β-mercury sulfide in F-43m, no. 216, Ni atom occupying a Hg lattice site, 1 out of 16 / SevenNet-0+D3(BJ) (machine-learned potential) / substitution energy 0.14 eV
Ag6GaSn in P4/mmm, Cd substituting for Ag (next to 8 Ag and 4 Ga), 1 in 24 / PBEsol / substitution energy -0.05 eV